Compound, Case, Theory, Remark, Result
w-aluminum nitride, "B on the Al site adjacent to the N self-interstitial, charge -1, atom: B with 4 N at 1.47 to 1.70 Å, part of the defect", HSE06 ΔSCF on r2SCAN geometries, "such values missed their lab check, which had only other elements", B 1s XPS chemical shift vs. B on the Al site (q = 0) -1.44 eV
silicon-I, "substitutional B adjacent to substitutional Te, charge +1, atom: B with 3 Si at 2.08 Å and 1 Te at 2.40 Å, part of the defect", PBEsol ΔSCF on r2SCAN geometries, "such values missed their lab check, which had only other elements; one k-point can split like atoms by about 0.3 eV", B 1s XPS chemical shift vs. B on the Si site (q = -1) 1.40 eV